| compound | system | method | net spin on the atom (in its Voronoi cell) [electrons] |
|---|---|---|---|
| silicon-I | interstitial Os (Osᵢ), charge 0, spin 1, about Td symmetry, nucleus: Si with 4 Si at 2.35 to 2.36 Å, 4.51 Å from the atom with the most spin, mean of 12 alike | PBEsol on HSE06 geometries | 0.016 |